PBEsol gives BiSeO (I4/mmm) (+1% uniaxial strain along [001]) a length of lattice vector a of 3.967 Å, a unit cell dimension c of 15.53 Å, a mass per unit volume of 8.258 g/cc, an average distance from each atom to its closest neighbor of 2.356 Å, a shortest Se–neighbor distance in the first coordination shell of 2.360 Å and a maximum distance from Se to its first-shell neighbors of 2.360 Å. HSE06 predicts that InScSe$_2$ (P6$_3$/mmc) (-1% (0001) biaxial strain) has a length of lattice vector a of 3.866 Å, a unit cell dimension c of 15.53 Å, a mass per unit volume of 5.250 g/cc, an average distance from each atom to its closest neighbor of 2.842 Å, a shortest Sc–neighbor distance in the first coordination shell of 2.710 Å and a maximum distance from Sc to its first-shell neighbors of 2.710 Å. r2SCAN predicts that tetragonal PbTiO3 (P4mm) has a length of lattice vector a of 3.869 Å, a mass per unit volume of 7.722 g/cc, an average distance from each atom to its closest neighbor of 1.995 Å and an average distance d$_{avg}$ from Pb to the 8 nearest atoms of 2.650 Å. In experiments on PbTiO3 (P4mm), a = 3.902, c = 4.147 Å (tetragonal) and the density is 7.999 g/cm³ (tetragonal, single crystal). r2SCAN predicts that HfZr5Rh4Cu2 (I4mm) has a length of lattice vector a of 4.666 Å, a unit cell dimension c of 19.23 Å, a mass per unit volume of 9.308 g/cc, an average distance from each atom to its closest neighbor of 2.811 Å, a shortest Cu–neighbor distance in the first coordination shell of 2.784 Å and a maximum distance from Cu to its first-shell neighbors of 3.299 Å.